Calculated properties

r²SCAN+rVV10 gives monoclinic NaPS2 in Cc, No. 9 a magnetic moment of 0.00 μB/atom.

r2SCAN predicts that hexagonal Li3B2C6 in P6/mmm, No. 191 has a magnetic moment of 0.00 μB/atom.

r²SCAN+U predicts that rhombohedral MgMnF6 in R-3, No. 148 (remark: the magnetic order is undecided) has a magnetic moment of 0.38 μB/atom.

r²SCAN+rVV10 predicts that monoclinic InSb3O6 in P21/c, No. 14 has a magnetic moment of 0.00 μB/atom.

r²SCAN+U gives monoclinic NbV3O10 in Pc, No. 7 a magnetic moment of 0.00 μB/atom.

r²SCAN+rVV10 gives Nd3Th in R-3m (remark: 4f moments left out) a magnetic moment of 0.00 μB/atom.

r2SCAN predicts that Ru2Si in I4/mmm has a magnetic moment of 0.00 μB/atom.

r²SCAN+rVV10 predicts that orthorhombic CsDySb2TeSe4 in Pnma, No. 62 (remark: 4f moments left out) has a magnetic moment of 0.00 μB/atom.

r2SCAN gives monoclinic La2YTa3O12 in C2/c, No. 15 a magnetic moment of 0.00 μB/atom.

r2SCAN gives tetragonal Nb4MoSi2P in I4/mcm, No. 140 a magnetic moment of 0.00 μB/atom.

r2SCAN gives tetragonal TiV9W2Si4 in P-4m2, No. 115 a magnetic moment of 0.00 μB/atom.

r2SCAN gives cubic Mg6SiO8 in Fm-3m, No. 225 a magnetic moment of 0.00 μB/atom.

r²SCAN+U predicts that cubic Cu3WO6 in Ia-3, No. 206 has a magnetic moment of 0.00 μB/atom.

r²SCAN+rVV10 predicts that cubic antimony arsenide (SbAs) in P213, No. 198 has a magnetic moment of 0.00 μB/atom.

r2SCAN gives hexagonal NiGa in P6/mmm, No. 191 a magnetic moment of 0.00 μB/atom.

r²SCANh gives monoclinic Ni4ScIn6SnO16 in P2/m, No. 10 (remark: the magnetic order is undecided) a magnetic moment of 0.00 μB/atom.

r²SCAN+rVV10 predicts that trigonal Mg2Hf2Te4IBr3 in P3m1, No. 156 has a magnetic moment of 0.00 μB/atom.

r2SCAN gives tetragonal Li5Ag3Mg4Ge4Te16 in P-4, No. 81 a magnetic moment of 0.00 μB/atom.

r2SCAN predicts that tetragonal Li3In2GaTe6 in I-42d, No. 122 has a magnetic moment of 0.00 μB/atom.

r2SCAN predicts that cubic Sc8O6N in Fm-3m, No. 225 has a magnetic moment of 0.00 μB/atom.

r2SCAN predicts that cubic CaHgSi in F-43m, No. 216 has a magnetic moment of 0.00 μB/atom.

r2SCAN predicts that RuCuAl3 in P3m1 has a magnetic moment of 0.00 μB/atom.

r2SCAN predicts that tetragonal Sr2ZnReO6 in I4/m, No. 87 has a magnetic moment of 0.10 μB/atom.

r²SCANh predicts that tetragonal Ba3Nb5O14N in P4bm, No. 100 has a magnetic moment of 0.00 μB/atom.